Q: What does r²SCAN give for Hf8Co2Pt (C2/m)?
A: The reflectance at a wavelength of 450 nm is 51 %, the reflectance at a wavelength of 550 nm is 51 %, the reflectance at a wavelength of 633 nm is 54 % and the reflectance at a wavelength of 650 nm is 54 %.

Q: What does r²SCAN+U+rVV10 shifted to the HSE06 gap give for Cl6 Ni1 Rb1 Sc1 (P312)?
A: The direct absorption onset at α = 1 μm⁻¹ is 4.92 eV, the theoretical onset energy in excess of the band gap E_g is 0.33 eV, the direct absorption onset at α = 10 μm⁻¹ is 5.00 eV, the α_dir(589 nm) is 0.00 per μm and the maximum theoretical PV efficiency for a 0.5-micrometer-thick absorber (direct absorption only) is 0.0 %.

Task: estimate the r²SCAN+rVV10 result for C22H24N6O12Zn2 (P-1).
Answer: stiffness coefficient c44 21.2 GPa, stiffness coefficient c55 7.9 GPa, stiffness coefficient c66 15.8 GPa, stiffness coefficient c14 -0.8 GPa, stiffness coefficient c15 -0.3 GPa and stiffness coefficient c16 -3.3 GPa

Task: estimate the r²SCAN+rVV10 result for tantalum iridium telluride (TaIrTe4) (Cm).
Answer: plasma energy ħω_p 0.80 eV, Fermi-surface rms average of v_F 3.07 ×10⁵ m/s, resistivity–mean free path product (ρλ) 246 ×10⁻¹⁶ Ω m², ħω_p,min 0.57 eV, maximum plasma frequency 1.06 eV and ρλ product along the best axis 160 ×10⁻¹⁶ Ω m²

Task: estimate the r²SCAN result for As1 Ba1 Be1 F1 O4 (Cc).
Answer: shortest Be–F bond length 1.56 Å, shortest Be–O bond length 1.62 Å, shortest As–O bond length 1.67 Å and shortest Ba–O bond length 2.75 Å

Q: What does r²SCAN+U give for Mn2 O11 P3 (P-1)?
A: The effective valence band density of states (300 K) is 4.3e+20 cm^-3, the energy separation to the next valence band of the same spin is 0.01 eV and the splitting between the highest spin-up and highest spin-down valence states is 0.66 eV.

Task: estimate the r²SCAN shifted to the HSE06 gap result for α-Al2O3 (R-3c).
Answer: long-wavelength index of refraction 1.71, optical dielectric constant 2.92, index of refraction at 589 nm 1.72, zero-frequency electronic birefringence Δn(0) 0.010, birefringence Δn at 589 nm 0.010 and reciprocal dispersive power 95
As measured, it has a refractive index of 1.77 (sapphire, visible), an electronic permittivity of 3.1 (single crystal, 300 K) and a size of the birefringence of 0.008 (sapphire, single crystal, at 1053 nm).

Task: estimate the r²SCAN+rVV10 result for Ba1 Pd1 Sr1 (P3m1).
Answer: unscreened Drude plasma energy 2.11 eV, energy of the lowest-lying plasmon 5.88 eV, plasmonic figure of merit −ε′/ε″ at 633 nm 0.21, α_s (opaque sample) 49 %, visible transmittance T_vis at a film thickness of 10 nm 46 % and hyperbolic bandwidth 0.00 eV

Task: estimate the r²SCAN+rVV10 result for LaY2Te3 (Immm).
Answer: reflectance at a wavelength of 450 nm 12 %, reflectance at a wavelength of 550 nm 21 %, reflectance at a wavelength of 633 nm 38 % and reflectance at a wavelength of 650 nm 41 %

Task: estimate the r²SCAN+rVV10 result for Ba6 Br3 P2 Rh1 (C2/m).
Answer: volume per atom 35.8 Å3/atom

Task: estimate the r²SCAN+rVV10 result for C12H8Cl2FeO4S8 (P-1).
Answer: shortest H–C bond length 1.09 Å, shortest C–O bond length 1.25 Å, first-neighbor distance r(C–C) 1.37 Å, shortest C–S bond length 1.72 Å, shortest Fe–O bond length 2.04 Å and shortest Fe–Cl bond length 2.26 Å

Task: estimate the r²SCAN result for Ca2MnIr3Ga4 (P-4m2).
Answer: net magnetization 0.00 μB/atom

Q: What does r²SCAN+U give for Cr1 Mg1 O7 P2 (P-1)?
A: The stiffness coefficient c45 is 0.6 GPa, the stiffness coefficient c46 is -0.8 GPa and the stiffness coefficient c56 is 2.0 GPa.

Q: What does r²SCAN give for Cu2 Ni1 P1 (R3m)?
A: The volume per atom is 12.0 Å3/atom.

Q: What does r²SCAN give for Ba2 Ge1 (Fm-3m)?
A: The electron occupation of the 5p subshell per barium atom is 6.0, the Ba 5p-band center vs. VBM (occupied states) is -14.10 eV, the electron occupation of the 4s subshell per germanium atom is 1.7, the Ge 4s-band center vs. VBM (occupied states) is -7.00 eV, the electron occupation of the 4p subshell per germanium atom is 4.4 and the Ge 4p-band center vs. VBM (occupied states) is -0.84 eV.

Task: estimate the r²SCAN result for Y3RuGa (Fmmm).
Answer: real part of the dielectric constant at a wavelength of 633 nm 0.60 and imaginary part of the dielectric function at 633 nm 20